Calculated properties

## N,N'-diisopropyl-N'',N''-dimethylguanidine adsorbed on α-cristobalite SiO2(101) with 4.9 single silanols per nm², undissociated, 0.61 molecules/nm²
HSE06-D3//r2SCAN+rVV10 results
remark: the same calculation in r2SCAN+rVV10 missed its lab check; at best metastable, as a reacted form is lower in r2SCAN+rVV10
adsorption energy (negative if bound): -1.27 eV